Sc3O2N in Immm by r²SCAN => shortest Sc–N distance 2.18 Å, shortest Sc–O distance 2.23 Å
NbSBr in F-43m by r²SCAN => shortest Nb–S distance 2.41 Å, shortest Nb–Br distance 2.83 Å
RbNa2TaO4 in I-42m by r²SCAN => shortest Ta–O distance 1.86 Å, shortest Na–O distance 2.33 Å, shortest Rb–O distance 2.87 Å
SrCa4Ir in Immm by r²SCAN => d_NN(Ir–Ir) 2.75 Å, shortest Ca–Ir distance 2.87 Å, shortest Sr–Ca distance 4.04 Å
AgGe2SiAs4 in Fmm2 by r²SCAN => shortest Si–As distance 2.36 Å, shortest Ge–As distance 2.50 Å, shortest Ag–As distance 2.54 Å
ZrTeSeS in P21/m by r2SCAN+rVV10 => shortest Te–Se distance 2.57 Å, shortest Zr–S distance 2.60 Å
BaNiCu2 in R3m by r²SCAN => shortest Ni–Cu distance 2.43 Å, d_NN(Cu–Cu) 2.44 Å, shortest Ba–Ni distance 2.93 Å
MgP4 in P41212 by r²SCAN => d_NN(P–P) 2.19 Å, shortest Mg–P distance 2.63 Å
Sr6ZnIn3 in P21/m by r²SCAN => shortest Sr–Zn distance 3.23 Å, shortest Sr–In distance 3.33 Å, d_NN(In–In) 3.36 Å
Ta4Nb3Pt in P4/mmm by r²SCAN => shortest Ta–Nb distance 2.83 Å, shortest Ta–Pt distance 2.84 Å
RhAg2Zn3 in Cmmm by r²SCAN => shortest Rh–Zn distance 2.59 Å, shortest Ag–Zn distance 2.65 Å
Tl2Mn2TiTe6 in C2/m by r2SCAN+rVV10 => shortest Ti–Te distance 2.78 Å, shortest Mn–Te distance 2.79 Å, shortest Tl–Te distance 3.30 Å
Ti5In3 in Cmmm by r²SCAN => shortest Ti–In distance 2.90 Å, d_NN(Ti–Ti) 2.92 Å
Cs2HgSiCl6 in Fm-3m by r2SCAN+rVV10 => shortest Si–Cl distance 2.23 Å, shortest Hg–Cl distance 3.12 Å, shortest Cs–Cl distance 3.81 Å
Rb2UPuSe4 in P2/m by r2SCAN+rVV10 => shortest U–Se distance 2.94 Å, shortest Pu–Se distance 2.96 Å, shortest Rb–Se distance 3.43 Å
HfNi5B2 in Immm by r²SCAN => shortest Ni–B distance 2.02 Å, shortest Hf–B distance 2.62 Å